| Crystal | System | Functional | Remark | ICOHP(F-Ga), mean for added F bonded to 1 Ga [eV] | Mean BO(F–Ga) by ICOBI, added F bonded to 1 Ga |
|---|---|---|---|---|---|
| initially bare GaN(10-10), after replacing 2.0 N per nm² by 3 F each | 0.99 nm² cell | r²SCAN+rVV10 | from a provisional projection | -7.41 | 0.71 |